transition-state theory on rev-vdW-DF2//r2SCAN+rVV10 gives (ethylcyclopentadienyl)(pyrrolyl)ruthenium adsorbed on clean TiN(100) surface (surface cell area 1.16 nm², p = 10 Pa) (remark: not checked against measurements; a lower, reacted state exists) a log10 of the equilibrium fractional coverage by the intact molecule at 250 °C, ignoring reactions of -1.2.

ωB97M-V//r2SCAN+rVV10 gives bis(ethylbenzene)molybdenum adsorbed on amorphous HfO2 with 6.7×10¹⁴ OH/cm² (1.19 nm² of surface per supercell) (remark: not checked against measurements; crowded by its periodic images; one patch of a glass that a learned potential made) an adsorption energy for molecular (undissociated) adsorption, negative if favourable of -1.54 eV.

rev-vdW-DF2//r2SCAN+rVV10 predicts that methoxo(methyl)bis(methylcyclopentadienyl)hafnium adsorbed on a full inhibitor layer of aniline (bound by aniline → C6H6N* + ½ H2; 2.7 per nm²), less one molecule per cell, on clean (110) surface of tungsten (1.48 nm² of surface per supercell) (remark: not checked against measurements) has an adsorption energy for molecular (undissociated) adsorption, negative if favourable of -1.02 eV.

rev-vdW-DF2//r2SCAN+rVV10 predicts that the reaction Ru(tmm)(CO)3 → Ru(tmm)(CO)2* + CO (Ru(tmm)(CO)3 = tricarbonyl(trimethylenemethane)ruthenium) at a full inhibitor layer of phenylphosphonic acid (bound by PhPO3H2 + OH* → PC6H6O3* + H2O; 3.4 per nm²), less one molecule per cell, on amorphous SiO2 with 4.1×10¹⁴ OH/cm² (1.45 nm² of surface per supercell) (remark: not checked against measurements; a higher saddle may lie on the way; from a constrained structure, not a true saddle; one patch of a glass that a learned potential made; the constraint may raise the top; the slab has a lower form) has a ΔETS (vs. separated reactants) of 2.79 eV, an energy barrier with respect to the adsorbed state of 3.53 eV and an inhibitor-induced shift in transition-state energy (inhibited minus uninhibited surface, each at its best site) of 1.70 eV.

optB88-vdW//r2SCAN+rVV10 predicts that the reaction [C6H6N]* + Ru(tmm)(CO)3 → [C6H6N]Ru(tmm)(CO)2* + CO (Ru(tmm)(CO)3 = tricarbonyl(trimethylenemethane)ruthenium) at a full inhibitor layer of aniline (bound by aniline + OH* → C6H6N* + H2O; 2.7 per nm²), less one molecule per cell, on amorphous MoO3 with 4.1 OH per nm² (a model of molybdenum's native oxide) (1.46 nm² cell) (remark: not checked against measurements; one patch of a glass that a learned potential made) has a reaction energy from the separated reactants to the adsorbed products of 0.44 eV and a ΔE_rxn (separated reactants → separated products) of 0.75 eV.

transition-state theory on rev-vdW-DF2//r2SCAN+rVV10 predicts that the reaction Ru(tmm)(CO)3 → Ru(tmm)(CO)2* + CO* (Ru(tmm)(CO)3 = tricarbonyl(trimethylenemethane)ruthenium) at a full inhibitor layer of imidazole (bound by imidazole → C3H3N2* + ½ H2; 6.1 per nm²), less one molecule per cell, on bare Cu(111) (1.48 nm² cell, gas at 10 Pa) (remark: not checked against measurements; an unconfirmed saddle; with estimated vibrations) has a lg(k/s⁻¹) for the reaction starting from the adsorbed state, 250 °C of -6.7.

transition-state theory on optB88-vdW//r2SCAN+rVV10 gives the reaction HfCl4 → HfCl3* + Cl* at a full inhibitor layer of aniline (bound by aniline → C6H6N* + ½ H2; 3.9 per nm²), less one molecule per cell, on bare cubic-phase TaN(100) with a distortion (surface cell area 1.54 nm², p = 10 Pa) (remark: not checked against measurements; its electronic state is in doubt; the ideal slab's distortion is peculiar to this cell; the product can fall back, so it assumes a further step that takes 1 s; with estimated vibrations) a log10 of the site-normalized net reaction rate in s⁻¹ at 150 °C, with competing channels neglected of -0.1, a log10 of the site-normalized net reaction rate in s⁻¹ at 250 °C, with competing channels neglected of -0.1 and a log10 of the site-normalized net reaction rate in s⁻¹ at 350 °C, with competing channels neglected of -0.1.

transition-state theory on r2SCAN+rVV10 gives the reaction N-H* + HfCl4 → N-HfCl3* + HCl at a full inhibitor layer of octylphosphonic acid (bound by OctPO3H2 + NH2* → PC8H18O3* + NH3; 4.3 per nm²) on amorphous Si3N4 with 4.3 NH2 and 4.3 NH per nm² (1.16 nm² cell, gas at 10 Pa) (remark: not checked against measurements; from a constrained structure, not a true saddle; its edge-sharing tetrahedra may be unusually reactive; one patch of a glass that a learned potential made; the slab has a lower form; with estimated vibrations) a lg(A/s⁻¹) for the forward reaction of the adsorbed reactant, T = 250 °C of 10.8 and a lg(k/s⁻¹) for the reaction starting from the adsorbed state, 250 °C of -23.5.